First-principles data

## Ru3 W1 (#139)
r2SCAN meta-GGA results
ε′(633 nm): -17
imaginary permittivity ε″ at 633 nm: 38

## Ga1 Pt4 Sc2 Si3 (#115)
r2SCAN meta-GGA results
ε′(633 nm): 1.1
imaginary permittivity ε″ at 633 nm: 15

## Nb1 Pt6 Y1 (#123)
r2SCAN meta-GGA results
ε′(633 nm): 24
imaginary permittivity ε″ at 633 nm: 33

## Fe3 Mn2 (#123)
r2SCAN meta-GGA results
ε′(633 nm): -3.4
imaginary permittivity ε″ at 633 nm: 29

## MgCo2Ga2 (P4/mbm)
r2SCAN meta-GGA results
ε′(633 nm): 0.12
imaginary permittivity ε″ at 633 nm: 23

## La3Ru (Pnma)
r2SCAN meta-GGA results
ε′(633 nm): -3.9
imaginary permittivity ε″ at 633 nm: 22

## Er2Ti3Si4 (P41212)
r2SCAN meta-GGA results
ε′(633 nm): 4.7
imaginary permittivity ε″ at 633 nm: 17

## Al1 Ta3 V8 (#160)
r2SCAN meta-GGA results
ε′(633 nm): 3.3
imaginary permittivity ε″ at 633 nm: 31